Computed values

Co4Cu3PtNi6 (P1) by DFT-r2SCAN -> density of states within about 0.4 eV of the Fermi level 0.879 states/eV per atom, spin polarisation near the Fermi level -67.09 %, largest spin moment on one atom 2.052 μB, energy of mixing from Co2Pt2Ni3 and Co2Cu2Ni3 in the C2/m structure 0.214 meV/atom